r²SCAN+rVV10 predicts that SiMe3(NHSiMe3) adsorbed on amorphous SiO2 with 4.1 OH per nm² (intact molecule, surface coverage 0.69 nm^-2) (remark: one small patch, and a learned potential made the glass; the surface is metastable, as it has a lower form) has a distortion energy of the surface on adsorption of 0.16 eV, an adsorbate preparation energy of 0.12 eV, an interaction energy between the deformed adsorbate and the deformed surface of -1.27 eV and a nonlocal correlation contribution to the adsorption energy (dispersion) of -0.44 eV.
r²SCAN+rVV10 predicts that acetic acid adsorbed on β-Si3N4(0001) with 6.0 F and 6.0 NH per nm² (intact molecule, surface coverage 0.67 nm^-2) has a distortion energy of the surface on adsorption of 0.08 eV, an adsorbate preparation energy of 0.03 eV, an interaction energy between the deformed adsorbate and the deformed surface of -0.78 eV and a nonlocal correlation contribution to the adsorption energy (dispersion) of -0.22 eV.
r²SCAN+rVV10 gives NbCl5(ads) on Si0.5Ge0.5(100)-(2×1)-H, with two H per dimer, one on each atom (intact molecule, surface coverage 0.82 nm^-2) (remark: one random arrangement of the alloy) a distortion energy of the surface on adsorption of 0.10 eV, an adsorbate preparation energy of 0.17 eV, an interaction energy between the deformed adsorbate and the deformed surface of -1.05 eV, a nonlocal correlation contribution to the adsorption energy (dispersion) of -0.44 eV, a ZPE change on adsorption of 0.01 eV and a maximum harmonic frequency of the adsorbate of 421 cm^-1.
r²SCAN+rVV10 gives adsorbed CO on a bare monoclinic HfO2 (001) surface (intact molecule, surface coverage 0.95 nm^-2) (remark: the surface is metastable, as it has a lower form; a bond of the surface opens) a distortion energy of the surface on adsorption of 1.82 eV, an adsorbate preparation energy of 0.89 eV, an interaction energy between the deformed adsorbate and the deformed surface of -4.14 eV, a nonlocal correlation contribution to the adsorption energy (dispersion) of -0.20 eV, a ZPE change on adsorption of 0.11 eV and a maximum harmonic frequency of the adsorbate of 1461 cm^-1.
r²SCAN+rVV10 predicts that SiMe3(NMe2) adsorbed on bare GaAs(110) (intact molecule, surface coverage 0.74 nm^-2) has a distortion energy of the surface on adsorption of 0.43 eV, an adsorbate preparation energy of 0.27 eV, an interaction energy between the deformed adsorbate and the deformed surface of -1.76 eV and a nonlocal correlation contribution to the adsorption energy (dispersion) of -0.48 eV.
r²SCAN+rVV10 predicts that BH3/Cu(111), clean surface (intact molecule, surface coverage 1.14 nm^-2) has a distortion energy of the surface on adsorption of 0.07 eV, an adsorbate preparation energy of 0.73 eV, an interaction energy between the deformed adsorbate and the deformed surface of -2.49 eV, a nonlocal correlation contribution to the adsorption energy (dispersion) of -0.19 eV, a ZPE change on adsorption of 0.04 eV and a maximum harmonic frequency of the adsorbate of 2266 cm^-1.
r²SCAN+rVV10 gives HfCl4 adsorbed on the bare a-Al2O3 surface (a = amorphous) (intact molecule, surface coverage 0.90 nm^-2) (remark: one small patch, and a learned potential made the glass; at best metastable, as a reacted form is lower in r2SCAN+rVV10) a distortion energy of the surface on adsorption of 1.71 eV, an adsorbate preparation energy of 2.09 eV, an interaction energy between the deformed adsorbate and the deformed surface of -6.88 eV, a nonlocal correlation contribution to the adsorption energy (dispersion) of -0.44 eV, a ZPE change on adsorption of 0.04 eV and a maximum harmonic frequency of the adsorbate of 400 cm^-1.
r²SCAN+rVV10 gives Ti(OMe)4 adsorbed on bare Mo(110) (intact molecule, surface coverage 0.89 nm^-2) a distortion energy of the surface on adsorption of 0.43 eV, an adsorbate preparation energy of 2.96 eV, an interaction energy between the deformed adsorbate and the deformed surface of -6.81 eV and a nonlocal correlation contribution to the adsorption energy (dispersion) of -0.97 eV.
r²SCAN+rVV10 predicts that C2H4 on an isolated monolayer of MoS2 (intact molecule, surface coverage 0.72 nm^-2) has a distortion energy of the surface on adsorption of 0.00 eV, an adsorbate preparation energy of 0.00 eV, an interaction energy between the deformed adsorbate and the deformed surface of -0.19 eV, a nonlocal correlation contribution to the adsorption energy (dispersion) of -0.14 eV, a ZPE change on adsorption of 0.02 eV and a maximum harmonic frequency of the adsorbate of 3218 cm^-1.
r²SCAN+rVV10 predicts that ClF3 adsorbed on AlN(0001) with NH2 on 3/4 of the top Al atoms and NH3 on the remaining 1/4 (intact molecule, surface coverage 1.00 nm^-2) (remark: the slab has an unscreened polarization field; at best metastable, as a reacted form is lower in r2SCAN+rVV10) has a distortion energy of the surface on adsorption of 0.39 eV, an adsorbate preparation energy of 0.25 eV, an interaction energy between the deformed adsorbate and the deformed surface of -1.62 eV, a nonlocal correlation contribution to the adsorption energy (dispersion) of -0.21 eV, a ZPE change on adsorption of 0.01 eV and a maximum harmonic frequency of the adsorbate of 582 cm^-1.
r²SCAN+rVV10 gives Ti(OMe)4 adsorbed on bare anatase TiO2(101) (intact molecule, surface coverage 0.86 nm^-2) a distortion energy of the surface on adsorption of 0.71 eV, an adsorbate preparation energy of 1.26 eV, an interaction energy between the deformed adsorbate and the deformed surface of -4.65 eV and a nonlocal correlation contribution to the adsorption energy (dispersion) of -0.70 eV.
r²SCAN+rVV10 gives TaF5/Ru(0001), clean surface (intact molecule, surface coverage 0.99 nm^-2) a distortion energy of the surface on adsorption of 0.09 eV, an adsorbate preparation energy of 1.99 eV, an interaction energy between the deformed adsorbate and the deformed surface of -3.47 eV, a nonlocal correlation contribution to the adsorption energy (dispersion) of -0.52 eV, a ZPE change on adsorption of 0.00 eV and a maximum harmonic frequency of the adsorbate of 665 cm^-1.
r²SCAN+rVV10 predicts that HfCl4 adsorbed on GaN(0001) with NH2 on 3/4 of the top Ga atoms and NH3 on the remaining 1/4 (intact molecule, surface coverage 0.95 nm^-2) (remark: the slab has an unscreened polarization field) has a distortion energy of the surface on adsorption of 2.49 eV, an adsorbate preparation energy of 3.67 eV, an interaction energy between the deformed adsorbate and the deformed surface of -7.82 eV, a nonlocal correlation contribution to the adsorption energy (dispersion) of -0.58 eV, a ZPE change on adsorption of 0.03 eV and a maximum harmonic frequency of the adsorbate of 300 cm^-1.
r²SCAN+rVV10 predicts that F2 adsorbed on TiN(111), with a full layer of O in the places of the next N (coverage 1.08 per nm², intact) (remark: a lower site may have been missed; an idealized termination; at best metastable, as a reacted form is lower in r2SCAN+rVV10) has a distortion energy of the surface on adsorption of 0.00 eV, an adsorbate preparation energy of 0.01 eV, an interaction energy between the deformed adsorbate and the deformed surface of -0.16 eV, a nonlocal correlation contribution to the adsorption energy (dispersion) of -0.08 eV, a ZPE change on adsorption of 0.00 eV and a maximum harmonic frequency of the adsorbate of 712 cm^-1.
r²SCAN+rVV10 gives ZnEt2 adsorbed on a free monolayer of h-BN (coverage 0.74 per nm², intact) a distortion energy of the surface on adsorption of 0.00 eV, an adsorbate preparation energy of 0.01 eV, an interaction energy between the deformed adsorbate and the deformed surface of -0.49 eV and a nonlocal correlation contribution to the adsorption energy (dispersion) of -0.30 eV.
r²SCAN+rVV10 predicts that Hf(NMe2)4 adsorbed on bare α-MoO3(010) (coverage 0.77 per nm², intact) (remark: the gap nearly closes, so it's sensitive to the cell and method) has a distortion energy of the surface on adsorption of 0.42 eV, an adsorbate preparation energy of 1.65 eV, an interaction energy between the deformed adsorbate and the deformed surface of -3.91 eV and a nonlocal correlation contribution to the adsorption energy (dispersion) of -0.68 eV.
r²SCAN+rVV10 predicts that Si2H6 adsorbed on Si(100)-(2×1), with one F on each dimer atom (coverage 0.85 per nm², intact) (remark: at best metastable, as a reacted form is lower in r2SCAN+rVV10) has a distortion energy of the surface on adsorption of 0.06 eV, an adsorbate preparation energy of 0.06 eV, an interaction energy between the deformed adsorbate and the deformed surface of -0.51 eV and a nonlocal correlation contribution to the adsorption energy (dispersion) of -0.28 eV.
r²SCAN+rVV10 predicts that Mo(NtBu)2(NMe2)2 adsorbed on bare Co(0001) (intact molecule, surface coverage 0.68 nm^-2) (remark: partly dissociated, with a bond stretched by over 18%) has a distortion energy of the surface on adsorption of 0.82 eV, an adsorbate preparation energy of 5.62 eV, an interaction energy between the deformed adsorbate and the deformed surface of -9.25 eV and a nonlocal correlation contribution to the adsorption energy (dispersion) of -1.70 eV.
r²SCAN+rVV10 predicts that aniline adsorbed on bare CoSi2(111), ending in a Si-Co-Si trilayer (intact molecule, surface coverage 0.91 nm^-2) has a distortion energy of the surface on adsorption of 0.07 eV, an adsorbate preparation energy of 0.08 eV, an interaction energy between the deformed adsorbate and the deformed surface of -1.45 eV and a nonlocal correlation contribution to the adsorption energy (dispersion) of -0.44 eV.
r²SCAN+rVV10 predicts that dicobalt hexacarbonyl tert-butylacetylene adsorbed on fluorinated monoclinic ZrO2(-111), with 18.0 F per nm² (intact molecule, surface coverage 0.75 nm^-2) (remark: the surface is metastable, as it has a lower form) has a distortion energy of the surface on adsorption of 0.21 eV, an adsorbate preparation energy of 0.14 eV, an interaction energy between the deformed adsorbate and the deformed surface of -1.27 eV and a nonlocal correlation contribution to the adsorption energy (dispersion) of -0.72 eV.
r²SCAN+rVV10 predicts that HfF4 on O-precovered W(110) (half monolayer, threefold hollows, 2×1 periodicity) (intact molecule, surface coverage 0.88 nm^-2) has a distortion energy of the surface on adsorption of 0.34 eV, an adsorbate preparation energy of 0.92 eV, an interaction energy between the deformed adsorbate and the deformed surface of -2.94 eV, a nonlocal correlation contribution to the adsorption energy (dispersion) of -0.42 eV, a ZPE change on adsorption of 0.02 eV and a maximum harmonic frequency of the adsorbate of 676 cm^-1.
r²SCAN+rVV10 gives CH4 adsorbed on bare NiSi(010), in the setting Pnma, whose b is the shortest axis (coverage 0.89 per nm², intact) (remark: the thin slab distorts; the surface is metastable, as it has a lower form) a distortion energy of the surface on adsorption of 0.00 eV, an adsorbate preparation energy of 0.00 eV, an interaction energy between the deformed adsorbate and the deformed surface of -0.19 eV, a nonlocal correlation contribution to the adsorption energy (dispersion) of -0.12 eV, a ZPE change on adsorption of 0.01 eV and a maximum harmonic frequency of the adsorbate of 3148 cm^-1.
r²SCAN+rVV10 predicts that NH3 on clean TiC(100) (intact molecule, surface coverage 0.82 nm^-2) has a distortion energy of the surface on adsorption of 0.09 eV, an adsorbate preparation energy of 0.01 eV, an interaction energy between the deformed adsorbate and the deformed surface of -1.06 eV, a nonlocal correlation contribution to the adsorption energy (dispersion) of -0.15 eV, a ZPE change on adsorption of 0.10 eV and a maximum harmonic frequency of the adsorbate of 3586 cm^-1.
r²SCAN+rVV10 gives HBr adsorbed on hydroxylated β-Ga2O3(010), with 5.8 terminal OH and 5.8 bridging OH per nm² (coverage 0.73 per nm², intact) (remark: at best metastable, as a reacted form is lower in r2SCAN+rVV10) a distortion energy of the surface on adsorption of 0.13 eV, an adsorbate preparation energy of 0.01 eV, an interaction energy between the deformed adsorbate and the deformed surface of -0.54 eV, a nonlocal correlation contribution to the adsorption energy (dispersion) of -0.19 eV, a ZPE change on adsorption of 0.05 eV and a maximum harmonic frequency of the adsorbate of 2310 cm^-1.
r²SCAN+rVV10 gives SiH3(NEt2) adsorbed on bare cubic TaN(100), distorted (intact molecule, surface coverage 0.65 nm^-2) (remark: the thin slab distorts; the surface is metastable, as it has a lower form; at best metastable, as a reacted form is lower in r2SCAN+rVV10) a distortion energy of the surface on adsorption of 0.54 eV, an adsorbate preparation energy of 2.58 eV, an interaction energy between the deformed adsorbate and the deformed surface of -5.46 eV and a nonlocal correlation contribution to the adsorption energy (dispersion) of -0.68 eV.
r²SCAN+rVV10 predicts that HBr on clean RuAl(110) (intact molecule, surface coverage 1.00 nm^-2) (remark: at best metastable, as a reacted form is lower in r2SCAN+rVV10) has a distortion energy of the surface on adsorption of 0.04 eV, an adsorbate preparation energy of 0.00 eV, an interaction energy between the deformed adsorbate and the deformed surface of -0.65 eV, a nonlocal correlation contribution to the adsorption energy (dispersion) of -0.19 eV, a ZPE change on adsorption of 0.03 eV and a maximum harmonic frequency of the adsorbate of 2451 cm^-1.